{"compound": "ordered Ge₀.₃₇₅Si₀.₆₂₅", "space_group": "Cm, no. 8", "system": "uniaxial [100] strain of -0.75%", "method": "DFT (PBEsol)", "lowest Γ-point phonon frequency excluding acoustic modes (imaginary reported as negative) [1/cm]": 74.80}
{"compound": "WTeO₆", "space_group": "P4mm, no. 99", "method": "DFT (PBE)", "lowest Γ-point phonon frequency excluding acoustic modes (imaginary reported as negative) [1/cm]": -108.6}
{"compound": "MnI2O7", "space_group": "Cmcm", "method": "PBE+U", "atomic volume [Å3/atom]": 15}
{"compound": "PbSnO₃", "space_group": "P4mm, no. 99", "method": "WC", "formation energy from the elements [eV per atom]": -1.5}
{"compound": "ScN", "space_group": "P6₃/mmc, no. 194", "system": "ε_biax = +1.5% in the (0001) plane, all other strains zero", "method": "PET-OMat-S (machine-learned potential)", "strain energy [meV per atom]": 6.703, "⟨σ_∥⟩ (tension positive) [GPa]": 5.142}
{"compound": "Ga₇P₄As₃", "space_group": "Cm, no. 8", "method": "HSE06@PBE", "computed minimum direct band gap [eV]": 2.097}
{"compound": "Pb₃GeSe₄", "space_group": "Cm, no. 8", "system": "at p = 3 GPa", "method": "vdW-DF-cx", "electron effective mass [m_0]": 0.19}
{"compound": "Sn2AlTaO6", "space_group": "P4/mmm", "method": "DFT (PBEsol)", "orientationally averaged effective hole mass (harmonic average) [m_0]": 0.348}